Computed values

Within BEEF-vdW on rev-vdW-DF2 geometries, an ordered monolayer of the thiol C12H23F3S (R-SH → RS* + ½ H2, R = 12,12,12-trifluorododecyl) on bare Pt(111) surface (5 molecules/nm², 1 per cell) (remark: not checked against measurements) is found to have a ΔE_rxn per molecule (vs uncoated surface + gas, negative if favourable) of -1.61 eV and a substrate workfunction (WF) before SAM deposition of 5.92 eV.

A complex of silicon replacing zinc and a zinc vacancy (SiZn–VZn) in B4 zinc(II) oxide (charge 0, C1 symmetry, local vibrational mode: the 3rd highest of 5 found about its light atoms) was studied in r2SCAN (remark: its lab check passed, but had no case like this; further local modes may be missing), where its Δω_harm (²⁸Si→³⁰Si at defect Si) equals -11.4 cm⁻¹.